Relaxed structures from a DFT study of a neutral In atom on Si's site in clean Si(001)-2×1, with its top layer of Sb

They can include metastable forms and reference structures, such as a clean host or a free molecule. Learned potentials proposed many of the starting structures, and made any amorphous part.

A slab (H32InSb16Si207, net moment 1 μB), relaxed in r2SCAN+rVV10 with the first 64 atoms held:
256
Lattice="15.3748 0 0 0 15.3748 0 0 0 32.5" pbc="T T F"
H 1.133 1.922 6
H 2.711 1.922 6
H 4.977 1.922 6
H 6.554 1.922 6
H 8.82 1.922 6
H 10.398 1.922 6
H 12.664 1.922 6
H 14.242 1.922 6
H 1.133 5.766 6
H 2.711 5.766 6
H 4.977 5.766 6
H 6.554 5.766 6
H 8.82 5.766 6
H 10.398 5.766 6
H 12.664 5.766 6
H 14.242 5.766 6
H 1.133 9.609 6
H 2.711 9.609 6
H 4.977 9.609 6
H 6.554 9.609 6
H 8.82 9.609 6
H 10.398 9.609 6
H 12.664 9.609 6
H 14.242 9.609 6
H 1.133 13.453 6
H 2.711 13.453 6
H 4.977 13.453 6
H 6.554 13.453 6
H 8.82 13.453 6
H 10.398 13.453 6
H 12.664 13.453 6
H 14.242 13.453 6
Si 0 1.922 6.968
Si 3.844 1.922 6.968
Si 7.687 1.922 6.968
Si 11.531 1.922 6.968
Si 0 5.766 6.968
Si 3.844 5.766 6.968
Si 7.687 5.766 6.968
Si 11.531 5.766 6.968
Si 0 9.609 6.968
Si 3.844 9.609 6.968
Si 7.687 9.609 6.968
Si 11.531 9.609 6.968
Si 0 13.453 6.968
Si 3.844 13.453 6.968
Si 7.687 13.453 6.968
Si 11.531 13.453 6.968
Si 0 0 8.327
Si 3.844 0 8.327
Si 7.687 0 8.327
Si 11.531 0 8.327
Si 0 3.844 8.327
Si 3.844 3.844 8.327
Si 7.687 3.844 8.327
Si 11.531 3.844 8.327
Si 0 7.687 8.327
Si 3.844 7.687 8.327
Si 7.687 7.687 8.327
Si 11.531 7.687 8.327
Si 0 11.531 8.327
Si 3.844 11.531 8.327
Si 7.687 11.531 8.327
Si 11.531 11.531 8.327
Si 1.923 0 9.681
Si 5.766 0 9.687
Si 9.609 0 9.681
Si 13.452 0 9.687
Si 1.922 3.843 9.682
Si 5.766 3.844 9.687
Si 9.609 3.844 9.682
Si 13.453 3.843 9.688
Si 1.922 7.688 9.682
Si 5.766 7.687 9.687
Si 9.609 7.688 9.682
Si 13.453 7.688 9.688
Si 1.923 11.531 9.681
Si 5.766 11.531 9.687
Si 9.609 11.531 9.681
Si 13.452 11.531 9.687
Si 1.923 1.921 11.038
Si 5.766 1.922 11.048
Si 9.608 1.922 11.038
Si 13.452 1.921 11.049
Si 1.923 5.766 11.037
Si 5.766 5.766 11.048
Si 9.608 5.766 11.037
Si 13.452 5.766 11.048
Si 1.923 9.61 11.038
Si 5.766 9.609 11.048
Si 9.609 9.61 11.038
Si 13.453 9.61 11.049
Si 1.924 13.453 11.036
Si 5.766 13.453 11.047
Si 9.608 13.453 11.036
Si 13.451 13.453 11.047
Si 0.007 1.92 12.402
Si 3.839 1.921 12.403
Si 7.693 1.922 12.403
Si 11.523 1.921 12.402
Si 0.007 5.766 12.4
Si 3.838 5.766 12.402
Si 7.693 5.766 12.402
Si 11.523 5.766 12.402
Si 0.007 9.611 12.402
Si 3.839 9.61 12.402
Si 7.693 9.609 12.402
Si 11.523 9.61 12.402
Si 0.007 13.453 12.395
Si 3.84 13.453 12.402
Si 7.693 13.453 12.401
Si 11.521 13.453 12.401
Si 3.838 -0.001 13.762
Si 7.696 -0.001 13.761
Si 11.517 -0.001 13.761
Si 0.01 3.843 13.758
Si 3.836 3.843 13.761
Si 7.697 3.844 13.761
Si 11.519 3.844 13.76
Si 0.01 7.688 13.758
Si 3.836 7.688 13.761
Si 7.697 7.687 13.761
Si 11.519 7.688 13.761
Si 0.011 11.537 13.757
Si 3.838 11.532 13.762
Si 7.696 11.532 13.761
Si 11.517 11.533 13.761
Si 0.011 15.369 13.757
Si 5.769 -0.001 15.105
Si 9.605 0 15.144
Si 1.922 3.843 15.138
Si 5.766 3.844 15.102
Si 9.607 3.844 15.142
Si 13.453 3.843 15.095
Si 1.922 7.688 15.138
Si 5.766 7.687 15.102
Si 9.607 7.687 15.142
Si 13.453 7.688 15.095
Si 1.923 11.536 15.136
Si 5.769 11.531 15.105
Si 9.605 11.531 15.143
Si 13.452 11.537 15.093
Si 1.923 15.37 15.137
Si 13.452 15.369 15.093
Si 13.453 1.915 16.438
Si 13.452 5.766 16.445
Si 13.453 9.616 16.438
Si 1.919 1.916 16.499
Si 5.767 1.923 16.455
Si 9.604 1.923 16.511
Si 1.922 5.766 16.504
Si 5.767 5.766 16.454
Si 9.607 5.766 16.511
Si 1.918 9.615 16.499
Si 5.767 9.608 16.455
Si 9.604 9.609 16.511
Si 1.932 13.453 16.513
Si 5.771 13.453 16.46
Si 9.606 13.453 16.513
Si 13.451 13.453 16.453
Si 3.867 1.916 17.83
Si 11.566 1.917 17.825
Si 15.341 1.917 17.827
Si 3.872 5.766 17.837
Si 7.657 5.766 17.846
Si 11.563 5.766 17.835
Si 15.343 5.766 17.831
Si 3.867 9.616 17.83
Si 11.565 9.614 17.825
Si 15.341 9.614 17.827
Si 11.557 13.452 17.844
Si 15.349 13.453 17.832
Si 7.655 1.932 17.851
Si 7.655 9.599 17.851
Si 3.885 13.453 17.854
Si 7.66 13.453 17.854
Si 3.896 0.008 19.208
Si 7.648 0.008 19.209
Si 11.573 0.005 19.197
Si 3.875 3.834 19.185
Si 11.577 3.834 19.181
Si 15.325 3.838 19.182
Si 7.642 3.853 19.218
Si 3.874 7.698 19.184
Si 7.642 7.678 19.219
Si 11.576 7.698 19.181
Si 15.325 7.694 19.182
Si 3.896 11.524 19.209
Si 7.647 11.523 19.209
Si 11.572 11.526 19.198
Si 15.338 11.533 19.19
Si 15.338 15.373 19.19
Si 1.925 0.001 20.468
Si 9.613 0.015 20.48
Si 1.909 3.839 20.455
Si 9.628 3.854 20.465
Si 1.908 7.693 20.456
Si 9.628 7.675 20.466
Si 1.925 11.53 20.468
Si 9.612 11.514 20.482
Si 13.451 3.842 20.629
Si 5.738 3.852 20.638
Si 5.737 7.681 20.638
Si 13.451 7.689 20.629
Si 13.458 11.535 20.631
Si 13.459 15.37 20.63
Si 5.776 0.019 20.664
Si 5.776 11.513 20.665
Si 1.925 1.924 21.791
Si 9.625 1.945 21.809
Si 1.845 5.766 21.77
Si 9.662 5.763 21.787
Si 1.925 9.608 21.791
Si 9.623 9.583 21.812
Si 1.925 13.453 21.793
Si 9.618 13.452 21.786
Si 13.468 1.915 22.018
Si 5.609 5.767 22.019
Si 13.446 5.766 22.023
Si 13.467 9.616 22.019
Si 5.761 13.454 22.038
Si 13.459 13.453 22.031
Si 5.777 1.952 22.068
Si 5.776 9.58 22.069
Si 0.115 1.919 23.249
Si 0.072 5.766 23.25
Si 3.616 5.766 23.233
Si 11.445 5.765 23.247
Si 0.114 9.612 23.249
Si 7.804 13.454 23.233
Si 3.726 1.932 23.265
Si 11.451 1.924 23.253
Si 7.83 1.996 23.293
Si 7.828 9.536 23.296
Si 3.725 9.6 23.266
Si 11.45 9.605 23.254
Si 0.117 13.453 23.255
Si 3.73 13.453 23.262
Si 11.424 13.452 23.252
In 7.718 5.776 23.428
Sb 0.446 0.001 24.938
Sb 3.393 0.004 24.942
Sb 8.159 0.004 24.949
Sb 11.098 0 24.941
Sb 0.408 3.843 24.933
Sb 3.35 3.858 24.936
Sb 0.407 7.688 24.933
Sb 3.349 7.674 24.936
Sb 0.446 11.53 24.938
Sb 3.393 11.528 24.943
Sb 8.156 11.531 24.949
Sb 11.095 11.53 24.941
Sb 11.25 3.837 24.963
Sb 11.247 7.692 24.964
Sb 8.36 3.659 25.247
Sb 8.357 7.873 25.255
